1. substrate-free HfO<sub>2</sub> film 8 cation layers thick, cut parallel to the (100) plane of the cubic Fm-3m crystal, clean surface, symmetry-constrained: r²SCAN+rVV10 (remark: not checked against measurements; keeps its phase only while its symmetry is held) mean Bader charge of the cations in cation layer 1, counted inward from the surface and averaged over the two faces 2.55 e, mean Bader charge of the cations in cation layer 2, counted inward from the surface and averaged over the two faces 2.69 e, mean Bader charge of the cations in cation layer 3, counted inward from the surface and averaged over the two faces 2.69 e, mean Bader charge of the cations in cation layer 4, counted inward from the surface and averaged over the two faces 2.70 e